MnAu5Sb [P4/mmm] | DFT-r2SCAN | product of resistivity and electron mean free path along the least favourable axis: 12.0 ×10⁻¹⁶ Ω m²
Hf-Zr-Ir-In compound Hf2ZrIr2In3 [Amm2] | DFT-r2SCAN | reflectivity for light of wavelength 450 nm: 53 % | reflectivity for light of wavelength 550 nm: 58 % | reflectivity for light of wavelength 633 nm: 57 % | reflectivity for light of wavelength 650 nm: 57 %
Sr-Zn-Ga-Al compound Sr2ZnGa4Al3 [P-4m2] | DFT-r2SCAN | closest Ga–Al contact distance: 2.56 angstrom | closest Zn–Ga contact distance: 2.63 angstrom | closest Sr–Ga contact distance: 3.34 angstrom
SrRhPdSn2 [I-4m2] | DFT-r2SCAN | spectral extent of optical hyperbolicity: 0.00 eV | absorptive part ε2 of the interband dielectric function averaged from 800 to 2500 nm: 23
RbGeIBr2 [P21/m] | r2SCAN+rVV10 | closest Ge–Br contact distance: 2.49 angstrom | closest Ge–I contact distance: 2.72 angstrom | closest Rb–Br contact distance: 3.45 angstrom
thallium zinc bromide (Tl3ZnBr5) [I4/mcm] | r2SCAN+rVV10 | n-type DOS effective mass: 1.2 m_0 | NC (300 K): 3.4e+19 per cm³ | ΔE to next CB: 0.20 eV | effective mass (holes): 1.7 m_0 | valence band DOS mass: 6.3 m_0 | NV (300 K): 4e+20 per cm³
Ag-Sn compound Ag3Sn4 [C2/m] | DFT-r2SCAN | reflectance dip wavelength: 720 nm | reflectance at the local minimum of the reflection spectrum: 78 %
scandium nitride (Sc2N) [R-3m] | DFT-r2SCAN | imaginary part of the interband dielectric function at 0.5 eV: 17 | imaginary part of the interband dielectric function at 0.75 eV: 20 | imaginary part of the interband dielectric function at 1 eV: 14 | imaginary part of the interband dielectric function at 1.25 eV: 19 | imaginary part of the interband dielectric function at 1.5 eV: 14 | imaginary part of the interband dielectric function at 2 eV: 7.5